[r²SCAN] In-Ga-O in the amorphous phase (In:Ga at. ratio 3:1), O atom (bonded to 3 Ga; 3.56 Å from the defect) at interstitial H (charge -1; as H on metal; nearest metals Ga at 1.7 Å, In at 1.7 Å, Ga at 2.6 Å, In at 2.9 Å and In at 3.4 Å) (remark: not checked against measurements; a learned potential made the glass; usually not the lowest form at this charge; includes a lasting rearrangement of the glass; without the cell's charged background, about 0.2 eV higher per unit of positive charge; with the core hole its sign may differ): initial-state O 1s binding-energy shift (relative to its element's mean in the defect-free film) = 0.20 eV, initial-state O 1s binding-energy shift (relative to the same atom without the defect) = -0.30 eV
[r²SCAN] low-density amorphous InGaZnO₄ (5.24 g/cm³), O atom (bonded to 2 In, 1 Ga and 1 Zn; 2.99 Å from the defect) at an O vacancy holding two H (charge 0; as two H on metals; the missing O was bonded to 2 In and 2 Zn; nearest metals In at 1.9 Å, In at 2.2 Å, Zn at 2.3 Å, Zn at 2.3 Å and Ga at 3.4 Å) (remark: not checked against measurements; a learned potential made the glass; with the core hole its sign may differ): initial-state O 1s binding-energy shift (relative to its element's mean in the defect-free film) = 0.03 eV, initial-state O 1s binding-energy shift (relative to the same atom without the defect) = -0.06 eV
[r²SCAN] In-Ga-Zn oxide (amorphous, 10:1:1 metal atomic ratio), O atom (bonded to 3 In; 2.86 Å from the defect) at an O vacancy holding one H (charge +1; as H on metal; the missing O was bonded to 4 In; nearest metals In at 2.2 Å, In at 2.2 Å, In at 2.5 Å, In at 3.1 Å and Zn at 3.4 Å) (remark: not checked against measurements; a learned potential made the glass; without the cell's charged background, about 0.2 eV higher per unit of positive charge; with the core hole its sign may differ): initial-state O 1s binding-energy shift (relative to its element's mean in the defect-free film) = -0.29 eV, initial-state O 1s binding-energy shift (relative to the same atom without the defect) = 0.18 eV
[r²SCAN] amorphous In-Zn oxide (In:Zn = 5:1), O atom (bonded to 3 In; 2.97 Å from the defect) at an O vacancy holding one H (charge +1; as H on metal; the missing O was bonded to 3 In; nearest metals In at 2.1 Å, In at 2.3 Å, In at 2.5 Å, In at 3.1 Å and In at 3.2 Å) (remark: not checked against measurements; a learned potential made the glass; without the cell's charged background, about 0.2 eV higher per unit of positive charge; with the core hole its sign may differ): initial-state O 1s binding-energy shift (relative to its element's mean in the defect-free film) = -0.43 eV, initial-state O 1s binding-energy shift (relative to the same atom without the defect) = 0.01 eV
[r²SCAN] amorphous In-Zn oxide (In:Zn = 1:1), O atom (bonded to 3 In; to 3 In and 1 Zn without the defect; 2.42 Å from the defect) at an O vacancy (charge +2; the missing O was bonded to 4 In; nearest metals In at 2.1 Å, In at 2.3 Å, In at 2.3 Å, In at 2.6 Å and Zn at 3.0 Å) (remark: not checked against measurements; a learned potential made the glass; without the cell's charged background, about 0.2 eV higher per unit of positive charge; with the core hole its sign may differ): initial-state O 1s binding-energy shift (relative to its element's mean in the defect-free film) = 0.10 eV, initial-state O 1s binding-energy shift (relative to the same atom without the defect) = -0.22 eV
[r²SCAN] amorphous In-Ga-Zn oxide (In:Ga:Zn = 2:1:3), O atom (bonded to 1 In, 1 Ga and 2 Zn; 3.53 Å from the defect) at an O vacancy (charge +2; the missing O was bonded to 2 In and 1 Zn; nearest metals Zn at 2.1 Å, In at 2.2 Å, In at 2.3 Å, In at 3.3 Å and Zn at 3.5 Å) (remark: not checked against measurements; a learned potential made the glass; without the cell's charged background, about 0.2 eV higher per unit of positive charge; with the core hole its sign may differ): initial-state O 1s binding-energy shift (relative to its element's mean in the defect-free film) = -0.10 eV, initial-state O 1s binding-energy shift (relative to the same atom without the defect) = -0.04 eV
[r²SCAN] In-Ga-Zn oxide (amorphous, 5:1:6 metal atomic ratio), O atom (bonded to 1 In and 3 Zn; 2.77 Å from the defect) at interstitial H (charge -1; as a hydroxyl; nearest metals Zn at 2.4 Å, Zn at 2.5 Å, In at 2.7 Å, Zn at 2.9 Å and Zn at 3.3 Å) (remark: not checked against measurements; a learned potential made the glass; it may ionize in a larger cell; metals trap two of the electrons, and in HSE06 such forms are almost never as stable as charge +1; without the cell's charged background, about 0.2 eV higher per unit of positive charge; with the core hole its sign may differ): initial-state O 1s binding-energy shift (relative to its element's mean in the defect-free film) = -0.22 eV, initial-state O 1s binding-energy shift (relative to the same atom without the defect) = -0.06 eV
[r²SCAN] In-Ga-Zn oxide (amorphous, 1:3:2 metal atomic ratio), O atom (bonded to 1 In and 2 Ga; to 1 In, 2 Ga and 1 Zn without the defect; 1.55 Å from the defect) at an O vacancy (charge +2; the missing O was bonded to 2 In and 1 Ga; nearest metals Ga at 2.0 Å, Ga at 2.4 Å, In at 2.4 Å, In at 3.0 Å and Ga at 3.0 Å) (remark: not checked against measurements; a learned potential made the glass; includes a lasting rearrangement of the glass; without the cell's charged background, about 0.2 eV higher per unit of positive charge; with the core hole its sign may differ): initial-state O 1s binding-energy shift (relative to its element's mean in the defect-free film) = 0.77 eV, initial-state O 1s binding-energy shift (relative to the same atom without the defect) = 0.58 eV
[r²SCAN] In-Ga-Zn oxide (amorphous, 2:1:1 metal atomic ratio), O atom (bonded to 3 In and 1 Zn; 3.66 Å from the defect) at an O vacancy holding one H (charge -1; as H on metal; the missing O was bonded to 2 In and 1 Ga; nearest metals Ga at 1.5 Å, In at 1.7 Å, In at 2.3 Å, Ga at 3.8 Å and In at 3.9 Å) (remark: not checked against measurements; a learned potential made the glass; metals trap two of the electrons, and in HSE06 such forms are almost never as stable as charge +1; without the cell's charged background, about 0.2 eV higher per unit of positive charge; with the core hole its sign may differ): initial-state O 1s binding-energy shift (relative to its element's mean in the defect-free film) = -0.10 eV, initial-state O 1s binding-energy shift (relative to the same atom without the defect) = -0.34 eV
[r²SCAN] Ga-Zn-O in the amorphous phase (Ga:Zn at. ratio 1:5), O atom (bonded to 4 Zn; 3.22 Å from the defect) at an O vacancy holding one H (charge +1; as H on metal; the missing O was bonded to 1 Ga and 2 Zn; nearest metals Ga at 1.9 Å, Zn at 2.0 Å, Zn at 2.6 Å, Zn at 2.8 Å and Zn at 2.9 Å) (remark: not checked against measurements; a learned potential made the glass; includes a lasting rearrangement of the glass; without the cell's charged background, about 0.2 eV higher per unit of positive charge; with the core hole its sign may differ): initial-state O 1s binding-energy shift (relative to its element's mean in the defect-free film) = -0.17 eV, initial-state O 1s binding-energy shift (relative to the same atom without the defect) = 0.21 eV
[r²SCAN] amorphous In-Ga-Zn oxide (In:Ga:Zn = 1:3:6), O atom (bonded to 1 Ga and 2 Zn; 2.96 Å from the defect) at an O vacancy holding one H (charge +1; as H on metal; the missing O was bonded to 1 Ga and 3 Zn; nearest metals Zn at 1.7 Å, Zn at 1.9 Å, Zn at 2.2 Å, Ga at 2.9 Å and Zn at 2.9 Å) (remark: not checked against measurements; a learned potential made the glass; without the cell's charged background, about 0.2 eV higher per unit of positive charge; with the core hole its sign may differ): initial-state O 1s binding-energy shift (relative to its element's mean in the defect-free film) = -0.09 eV, initial-state O 1s binding-energy shift (relative to the same atom without the defect) = -0.01 eV
[r²SCAN] In-Ga-Zn oxide (amorphous, 4:2:3 metal atomic ratio), O atom (bonded to 1 In and 2 Zn; 3.94 Å from the defect) at an O vacancy (charge 0; the missing O was bonded to 2 In and 2 Zn; nearest metals In at 1.7 Å, In at 2.2 Å, Zn at 2.2 Å, Zn at 2.6 Å and In at 3.4 Å) (remark: not checked against measurements; a learned potential made the glass; with the core hole its sign may differ): initial-state O 1s binding-energy shift (relative to its element's mean in the defect-free film) = -0.32 eV, initial-state O 1s binding-energy shift (relative to the same atom without the defect) = 0.01 eV